formula & symmetry & system & functional & electronic density of states near the Fermi level (within about 0.2 eV) [states/eV per atom] \\
\hline
Ca$_{2}$RhZn$_{3}$(10$\bar{1}$0) & No. 194 & 13.8 Å thick layer & r2SCAN+SOC & 0.539 \\
Zr$_{3}$Rh$_{2}$PdAl$_{3}$(10$\bar{1}$0) & No. 189 & 12.3 Å thick layer & r2SCAN & 0.673 \\